Simulation summary

[r2SCAN+rVV10] Tl2PaBr4Cl2 (space group C2/m, No. 12): zz component of the Cl electric-field-gradient tensor in its principal axis system = 0.92 ×10²¹ V/m², (V_xx − V_yy)/V_zz at the Cl site = 0.49, modulus of the chlorine nuclear quadrupole coupling e²Qq/h = 1.81 MHz, highest zero-field quadrupole resonance frequency of the Cl nuclei = 0.942 MHz
[DFT (r2SCAN)] MnNi3Cu (space group C2, No. 5): Mn atomic magnetic moment μ(Mn) = 3.61 μ_B
[DFT (r2SCAN)] Sr2AgN (space group Cmcm, No. 63): electronic DOS at the Fermi energy = 0.092 per eV per atom
[DFT (r2SCAN)] La2ReO5 (space group I4/m, No. 87): in-plane electron effective mass m*_ab = 7.2 m₀, electron effective mass along the c axis = 2.5 m₀